Simulation summary

Within PBEsol on r²SCAN+rVV10 geometries, a free-standing (001) slab of polar orthorhombic (Pca21) Hf$_{0.5}$Zr$_{0.5}$O$_{2}$ with 8 cation layers (bulk P$_{s}$ along c, interleaved Hf and Zr atomic layers, nothing adsorbed, faces named from the direction of P$_{s}$ as cut) (remark: not checked against measurements) is found to have a bulk energy difference ΔE, parent phase minus monoclinic (P21/c) phase of 55.8 meV per cation.
a free-standing (110) film of 4 cation layers cut from tetragonal (P42/nmc) HfO2 (indexed on a 3.6 × 3.6 × 5.2 Å cell, in-plane lattice relaxed, with areas as cut, bare, held to its symmetry) was studied in r²SCAN on r²SCAN+rVV10 geometries (remark: not checked against measurements), where its bulk energy difference ΔE, parent phase minus monoclinic (P21/c) phase equals 147.5 meV per cation.
Within one-shot HSE06 on r²SCAN+rVV10 orbitals and geometries, a free-standing (111) film of 5 cation layers cut from cubic P-43m ZrO2 (with 4 H2O taken up on each face per 45 Å² cell) (remark: not checked against measurements) is found to have a bulk energy difference ΔE, parent phase minus monoclinic (P21/c) phase of 126.6 meV per cation.